DFT results

r2SCAN+D3(BJ) gives Hf2TiSe4Te2 (No. 12) a heat of formation of -1.3 eV per atom. DD-RSH-CAM predicts that YCuF6 (No. 148) has a computed bandgap energy of 8.3 eV. r2SCAN meta-GGA gives CaAuAs (No. 187) (under uniaxial strain of +2.4% in the [1-100] direction) a mean transverse normal strain of -0.778 %. r2SCAN meta-GGA predicts that Pb6STe5 (C2/m) (+1% biaxial strain in the (010) plane) has a strain energy per atom of 1.680 meV/atom and a ⟨σ_∥⟩ (tension positive) of 0.810 GPa.